Task: estimate the r²SCAN result for an O atom (bonded to 2 In and 1 Ga; 3.15 Å from the defect) at an O vacancy (charge +2; the missing O was bonded to 1 In, 1 Ga and 1 Zn; nearest metals In at 2.3 Å, Zn at 2.4 Å, Ga at 2.8 Å, In at 3.1 Å and Ga at 3.4 Å) in a-InGaZnO$_{4}$ at a low density of 5.24 g/cm³ (remark: not checked against measurements; a learned potential made the glass; without the cell's charged background, about 0.2 eV higher per unit of positive charge; with the core hole its sign may differ).
Answer: O 1s XPS binding energy shift (initial-state approximation) referenced to the mean of all O sites in the defect-free film 0.79 eV and initial-state contribution to the O 1s binding energy shift, referenced to the same atom with no defect present 0.43 eV